Within r2SCAN+rVV10 with HSE06 band edges, LaAlO3 (11-20) (R-3c) deposited on ZnTe (110) (F-43m) is found to have a valence band offset ΔEv (positive if lower in ZnTe) of -3.03 eV and a conduction band offset ΔEc (positive if lower in ZnTe) of 0.18 eV. Within r2SCAN+rVV10 with HSE06 band edges, I4/mmm Bi2O2Se(103) on F-43m CdS(110) is found to have a valence band offset ΔEv (positive if lower in CdS) of 0.70 eV. F-43m AlP(110) on I-42d CuGaSe2(110), fit 2 was studied in HSE06 (remark: this method missed its lab check), where its valence band offset ΔEv (positive if lower in CuGaSe2) equals -0.67 eV and its conduction band offset ΔEc (positive if lower in CuGaSe2) equals 0.22 eV. CuGaSe2 (110) (I-42d) deposited on Ga2AsP (112) (P-4m2) [zincblende (110)], coincidence cell 2 was studied in r2SCAN+rVV10 (remark: not checked against measurements), where its valence band offset ΔEv (positive if lower in Ga2AsP) equals 0.23 eV and its conduction band offset ΔEc (positive if lower in Ga2AsP) equals -0.59 eV. P42/mnm RuIn3(101) on P42/mnm SnO2(110) was studied in r2SCAN+rVV10 with HSE06 band edges, where its valence band offset ΔEv (positive if lower in SnO2) equals 2.76 eV and its conduction band offset ΔEc (positive if lower in SnO2) equals 0.46 eV. Within r2SCAN+rVV10 with HSE06 band edges, GdNbO4 (010) (C2/c) deposited on ZrO2 (110) (Fm-3m) (remark: 4f levels left out) is found to have a valence band offset ΔEv (positive if lower in ZrO2) of -0.96 eV and a conduction band offset ΔEc (positive if lower in ZrO2) of -0.76 eV. Within r2SCAN+rVV10 with HSE06 band edges, MgTe2O5 (001) (Pbcn) deposited on SrO2 (001) (I4/mmm) is found to have a valence band offset ΔEv (positive if lower in SrO2) of 0.91 eV and a conduction band offset ΔEc (positive if lower in SrO2) of -0.52 eV. GaAs (110) (F-43m) deposited on ZrOS (110) (P213) was studied in r2SCAN+rVV10 with HSE06 band edges, where its valence band offset ΔEv (positive if lower in ZrOS) equals 2.02 eV and its conduction band offset ΔEc (positive if lower in ZrOS) equals -0.15 eV.